When monoclinic Zr₂Nb₃TaGe₄ (space group No. 6) is calculated with DFT (LDA), the density of states within about 0.4 eV of the Fermi energy is 0.413 states/eV per atom. When O substituting for N (3-fold site) in W2N3 (space group P63/mmc) (1 in 24) is calculated with DFT (LDA), the density of states within about 0.4 eV of the Fermi energy is 0.390 states/eV per atom. When a Te dopant on a Cu site (site 2 of 2) in enargite (Cu₃AsS₄) (1 in 12) is calculated with HSEsol, the density of states within about 0.4 eV of the Fermi energy is 0.154 states/eV per atom. We ran r2SCAN+SOC on a neutral Si-site vacancy in tetragonal Y₂Pt₅Si₂ (space group No. 123) (36-atom cell) and found that its density of states within about 0.4 eV of the Fermi energy is 0.368 states/eV per atom. We ran r2SCAN+D3(BJ)-ATM on the neutral Y self-interstitial in tetragonal Y₂AuIn₈ (space group No. 123) (33-atom cell) and found that its density of states within about 0.4 eV of the Fermi energy is 0.392 states/eV per atom. When a neutral Al-on-La antisite (7-fold site) in La2AlSi (space group Pmc21) (32-atom cell) is calculated with HISS, the density of states within about 0.4 eV of the Fermi energy is 0.606 states/eV per atom. When orthorhombic Nb₅Ge₂Sb (space group No. 69) is calculated with TM, the density of states within about 0.4 eV of the Fermi energy is 0.576 states/eV per atom. When a neutral Sb-site vacancy (5-fold site) in tetragonal La₂Pd₄AgSb₃ (space group No. 115) (30-atom cell) is calculated with DFT (PBEsol), the density of states within about 0.4 eV of the Fermi energy is 0.482 states/eV per atom. We ran DFT (PBEsol) on Tl3InCu2Cl4Br4 (space group Amm2) and found that its density of states within about 0.4 eV of the Fermi energy is 0.407 states/eV per atom. We ran rev-vdW-DF2 on a Pd dopant on a Ni site in tetragonal CaNiN (space group No. 131) (25% Pd) and found that its density of states within about 0.4 eV of the Fermi energy is 0.484 states/eV per atom. We ran DFT (r2SCAN) on Ti substituting for Ta in TaAu4 (space group C2/m) (1 in 6) and found that its density of states within about 0.4 eV of the Fermi energy is 0.629 states/eV per atom. When the neutral P self-interstitial in trigonal LaRh₂P₂ (space group No. 154) (30-atom cell) is calculated with r2SCAN+SOC, the density of states within about 0.4 eV of the Fermi energy is 0.446 states/eV per atom.